Simulation summary

[r2SCAN meta-GGA] Cu3Ru4O12 (space group Im-3, No. 204): calculated E_CBM − E_VBM in the gapped spin channel = 0.53 eV
[r2SCAN meta-GGA] Ni9Cu2Ga (space group P4/mmm, No. 123): minimum Ni–Cu interatomic distance = 2.47 Å, shortest Ni–Ni bond length = 2.47 Å, minimum Ni–Ga interatomic distance = 2.48 Å
[r2SCAN meta-GGA] ZrVW (space group Imma, No. 74): ratio of absorption cross-section to particle volume for a small sphere suspended in water at wavelengths of 400 to 700 nm = 10 μm²/μm³, ratio of absorption cross-section to particle volume for a small sphere suspended in water at wavelengths of 700 to 1350 nm = 3.8 μm²/μm³
[r2SCAN meta-GGA] FePt6In (space group P4/mmm, No. 123): net magnetic moment μ = 0.00 Bohr magnetons per atom
[r²SCAN+rVV10] C10H10ClNO3 (space group P21): hole eff. mass (9° from c) = 1.5 m0, hole mass along the b-axis = 3.2 m0, mh at 9° to the (100) plane normal = 14 m0
[HSE06 hybrid DFT] C8H13CdCl2N5O4 (space group P-1): calculated smallest valence-to-conduction band separation at the same k-point = 4.45 eV, calculated SOC-corrected band gap = 4.45 eV
[r2SCAN meta-GGA] Y6Mg23Ru (space group Fm-3m, No. 225): ratio of absorption cross-section to particle volume for a small sphere suspended in water at wavelengths of 400 to 700 nm = 15 μm²/μm³, ratio of absorption cross-section to particle volume for a small sphere suspended in water at wavelengths of 700 to 1350 nm = 3.2 μm²/μm³
[r²SCAN+U] Sr2CaCu3O6 (space group P4/mmm, No. 123): Sr 4d partial density of states at the Fermi level per eV per Sr atom = 0.032, Ca 3d partial density of states at the Fermi level per eV per Ca atom = 0.003, Cu 3d partial density of states at the Fermi level per eV per Cu atom = 0.35, O 2p partial density of states at the Fermi level per eV per O atom = 0.29
[r2SCAN meta-GGA] Ag3Au4Ga2 (space group C2/m, No. 12): 450 nm reflectance = 64 %, 550 nm reflectance = 75 %, 633 nm reflectance = 81 %, 650 nm reflectance = 82 %
[r2SCAN meta-GGA] Mg8Pd2Pt (space group Immm, No. 71): unscreened intraband plasma energy = 5.42 eV, lowest bare plasma energy over all polarisations = 3.93 eV, lowest plasmon energy = 12.68 eV, LSPR quality factor −ε′/ε″ (λ = 633 nm) = 1.8, solar energy absorption of an opaque layer = 25 %, visible light transmittance of a 10 nm film = 41 %
[r²SCAN shifted to the HSE06 gap+SOC] Tl2PbI2Cl2 (space group I4/mmm): static refractive index n(0) = 2.34, high-frequency dielectric constant = 5.46, n(589 nm) = 2.68, optical birefringence (λ → ∞) = 0.310, optical anisotropy Δn (589 nm) = 0.403, direct-transition absorption onset at α = 1 × 10⁴ cm⁻¹ = 2.03 eV
[r2SCAN meta-GGA] Sr3Sc2TeO9 (space group P-3m1): ⟨q_Bader⟩(Sr) = 1.64 e, ⟨q_Bader⟩(Sc) = 2.07 e, ⟨q_Bader⟩(Te) = 3.48 e, ⟨q_Bader⟩(O) = -1.39 e
[r2SCAN meta-GGA] Ag2AuZn2 (space group Immm, No. 71): 450 nm reflectance = 69 %, 550 nm reflectance = 71 %, 633 nm reflectance = 75 %, 650 nm reflectance = 77 %
[r2SCAN meta-GGA] Co3Pt (space group Pmm2, No. 25): ε2 at 3 eV excluding the intraband (Drude) term = 14, ε2 at 5 eV excluding the intraband (Drude) term = 6.4
[r²SCAN+U] Tl2CuCo3F12 (space group P1, No. 1): calculated smallest valence-to-conduction band separation at the same k-point = 0.78 eV, calculated SOC-corrected band gap = 0.75 eV
[r²SCAN+rVV10] Ba2YGaTe5 (space group Cmc21): pressure coefficient of the band gap dE_g/dP = -57.3 meV/GPa, calculated volume deformation potential of the band gap aV = 1.82 eV, calculated V(∂Eg^dir/∂V) = 1.82 eV, bulk modulus −V(∂P/∂V) = 31.8 GPa
[r2SCAN meta-GGA] ordered Mg0.5Zn0.5Ga (space group P4/mmm, No. 123): ε2 at 3 eV excluding the intraband (Drude) term = 7.6, ε2 at 5 eV excluding the intraband (Drude) term = 1.9
[r²SCAN+U+rVV10] TlAg2MoBr8 (space group P-1): magnitude of the Mo quadrupole coupling constant = 2.78 MHz, frequency of the uppermost Mo NQR line = 0.830 MHz
[r²SCAN+U] CeZrF7 (space group P2_1, No. 4): single-crystal elastic constant C44 = 18.1 GPa, single-crystal elastic constant C55 = 18.2 GPa, single-crystal elastic constant C66 = 64.5 GPa, single-crystal elastic constant C15 = 5.1 GPa, single-crystal elastic constant C25 = 8.2 GPa, single-crystal elastic constant C35 = -7.2 GPa
[r2SCAN meta-GGA] La2Cu4Ga3Sn (space group P-4m2): unscreened intraband plasma energy = 4.62 eV, lowest bare plasma energy over all polarisations = 3.71 eV, lowest plasmon energy = 13.12 eV, LSPR quality factor −ε′/ε″ (λ = 633 nm) = 0.24, solar energy absorption of an opaque layer = 39 %, visible light transmittance of a 10 nm film = 30 %
[r2SCAN meta-GGA] HfNb8 (space group C2/m): average Bader volume per Hf atom = 17.1 Å^3, average Bader volume per Nb atom = 18.6 Å^3
[r2SCAN meta-GGA] PtInGe (space group C2/m, No. 12): real part of the dielectric function at 633 nm = -1.7, optical dielectric constant (imaginary part, 633 nm) = 24
[r2SCAN meta-GGA] Hf3Mn2Rh (space group P4/mmm, No. 123): magnetic moment at the Mn site = 0.67 μB
[r2SCAN meta-GGA] ZrTiCSb (space group P-6m2, No. 187): unscreened plasma frequency = 4.59 eV, RMS Fermi velocity = 4.80 ×10⁵ m/s, interconnect figure of merit ρλ = 11.8 ×10⁻¹⁶ Ω m², minimum plasma frequency = 3.22 eV, maximum plasma frequency = 5.14 eV, resistivity × MFP along the best axis = 9.42 ×10⁻¹⁶ Ω m²
[r2SCAN meta-GGA] BaAgSn (space group P63/mmc): minimum Ag–Sn interatomic distance = 2.76 Å, minimum Ba–Ag interatomic distance = 3.72 Å
[r²SCAN+rVV10] CaMn8S16 (space group P-3m1, No. 164): modulus of rigidity = 28.1 GPa, Young modulus = 69.8 GPa, Poisson ratio = 0.24, density ρ = 3.42 g/cc, bulk modulus −V(∂P/∂V) = 40.1 GPa, universal anisotropy = 1.8
[r2SCAN meta-GGA] CsPb(BF4)Cl2 (space group P-4m2, No. 115): ΔEf = -2.62 eV/atom
[r²SCAN+rVV10] UAsSe4 (space group P2/m, No. 10): effective mass of electrons = 4.60 m0
[r2SCAN meta-GGA] Sc2Hf2C3 (space group C2/m, No. 12): ε2 at 0.5 eV excluding the intraband (Drude) term = 29, ε2 at 0.75 eV excluding the intraband (Drude) term = 18, ε2 at 1 eV excluding the intraband (Drude) term = 15, ε2 at 1.25 eV excluding the intraband (Drude) term = 16, ε2 at 1.5 eV excluding the intraband (Drude) term = 15, ε2 at 2 eV excluding the intraband (Drude) term = 12
[r2SCAN meta-GGA] BaPd3P2 (space group C2/m, No. 12): ⟨q_Bader⟩(Ba) = 1.32 e, ⟨q_Bader⟩(Pd) = -0.15 e, ⟨q_Bader⟩(P) = -0.43 e
[r2SCAN meta-GGA] BaSc2Pt9 (space group R-3m, No. 166): volume per atom = 18.3 Å³/atom
[r²SCAN+rVV10] EuGe3I8 (space group P3m1, No. 156): ΔEf = -0.68 eV/atom